formula & symmetry & system & method & remark & result & observed \\
\hline
Ag4Cu & C2/c & (001) surface, 9.2 Å film & MS-PBEl & doubtful: it includes the strain energy of another functional's geometry & surface energy per unit area 0.86 J/m² & - \\
rock-salt indium monoselenide & - & - & PBEsol+SOC & - & mean density of states in a window of roughly ±0.4 eV centred on E$_F$ 0.461 states/eV per atom & - \\
rhombohedral ordered LuMo$_{0.5}$W$_{0.5}$N$_3$ & R3, rhombohedral & - & DFT (LDA) & doubtful: it includes the strain energy of another functional's geometry & energy of mixing ΔE$_{mix}$ (reference states: LuWN$_3$ and LuMoN$_3$, both in space group R3c) 2.126 meV/atom & - \\
RbKC2 & Pnma & (010) surface, 8.6 Å film & DFT-HSE06 & - & EA 0.71 eV & - \\
rhombohedral Fe1 Rh4 Si2 (0001) surface & R-3m, rhombohedral & thickness t = 13.3 Å & DFT-r2SCAN & - & workfunction 4.32 eV & - \\
hexagonal In2 Mg1 P2 & P6$_3$/mmc, hexagonal & point defect Si$_{\mathrm{P}}$, 1/16 substitution & DFT-PBEsol & - & mean density of states in a window of roughly ±0.4 eV centred on E$_F$ 0.145 states/eV per atom & - \\
monoclinic C1 Ge5 Si6 & Pm, monoclinic & point defect v$_{\mathrm{Ge}}^{×}$ (site 5 of 5), 24-atom cell, μ$_i$ = μ$_i$(pure element) & MACE-MPA-0 (machine-learned potential) & - & E$_f$ 1.67 eV & - \\
A15 V$_3$Pt & Pm-3n, cubic & point defect Ru$_{\mathrm{V}}$, 1/24 substitution & DFT-r2SCAN & - & lattice constant a 4.785 Å; avg. dopant–NN distance (14 neighbors) 2.786 Å; change in average atomic volume 0.063 % & - \\
orthorhombic Bi2 S2 Se1 (010) surface & Immm, orthorhombic & thickness t = 13.8 Å & DFT-r2SCAN & - & ionization energy 5.45 eV & - \\
rhombohedral Cu1 In4 Pd2 & R-3m, rhombohedral & point defect Cu$_{\mathrm{Pd}}^{×}$, 28-atom cell, μ$_i$ = μ$_i$(pure element) & DFT-r2SCAN & - & E$_f$ 1.05 eV & - \\
cubic Ga1 Ir1 Mg1 Ni1 & F-43m, cubic & - & DFT-HSE06 & - & compression modulus 168 GPa & - \\
orthorhombic Ga2 In1 Mg5 Y8 & Cmmm, orthorhombic & small pair separation & TM & - & mean density of states in a window of roughly ±0.4 eV centred on E$_F$ 0.802 states/eV per atom & - \\
monoclinic ordered Sc$_{0.5}$Al$_{0.5}$N & Pm, monoclinic & point defect v$_{\mathrm{Al}}^{×}$ (site 1 of 4), supercell size: 32 atoms & DFT-r2SCAN & doubtful & average displacement of first-nearest-neighbor atoms away from the defect site 0.222 Å; maximum host-atom displacement Δr$_{max}$ 0.313 Å & - \\
Cs2LiBi & Cmcm & Te substituting for Bi, 1 in 8 & SCAN+rVV10 & doubtful: it includes the strain energy of another functional's geometry & substitution energy E$_{sub}$ -1.02 eV & - \\
tetragonal ordered ZnSe$_{0.5}$Te$_{0.5}$ (110) surface & I-42d, tetragonal & thickness t = 10.4 Å & DFT-r2SCAN & - & computed band gap E$_g$ 2.23 eV & bulk ZnSe0.5Te0.5 (alloy, F-43m): band gap 2.3 eV \\
Ag3 Ga2 & - & (0001) slab, roughly 11 Å in thickness, outermost Ga sites occupied by Sn & DFT-HSE06 & doubtful: the cells may differ in a second way, such as a distortion that only some of them made, so their differences needn't come from the stated change & workfunction 4.29 eV & - \\
tetragonal Au8 Ge1 (110) surface & I4/mmm, tetragonal & thickness t = 12.3 Å & DFT-HSE06 & - & workfunction 4.83 eV & - \\
orthorhombic tungsten digermanide (100) surface & Pnma, orthorhombic & thickness t = 6.4 Å & DFT-PBEsol & - & workfunction 4.90 eV & - \\
monoclinic Ga6 S2 Se1 Y6 & C2/m, monoclinic & - & DFT-r2SCAN & - & avg. distance from Se to its 6 NNs 2.911 Å; avg. distance from S to its 6 NNs 2.860 Å & - \\
BaSrAg2Zn2 & P-3m1 & neutral Ag vacancy, 24-atom cell & DFT-HSE06 & - & mean density of states in a window of roughly ±0.4 eV centred on E$_F$ 0.580 states/eV per atom & - \\
tetragonal vanadium(III) oxyfluoride (001) surface & P4$_1$2$_1$2, tetragonal & thickness t = 9.1 Å & PBEsol+DMFT & - & largest local d moment surviving at long times in the paramagnet 1.969 Bohr magnetons; maximum instantaneous local moment of a d shell 2.156 Bohr magnetons & - \\
ZrZn3 & P63/mmc & (0001) surface, 10.8 Å film & MS-B86bl & - & workfunction 3.70 eV & - \\
monoclinic ordered Mg$_{0.4}$Zn$_{0.6}$O & C2, monoclinic & - & DFT-r2SCAN & - & average volume per atom 11.8 Å^3/atom & - \\
monoclinic Pt6 Rh2 Ru1 (010) surface & C2/m, monoclinic & thickness t = 5.8 Å & DFT-PBEsol & - & computed band gap E$_g$ 0.00 eV & - \\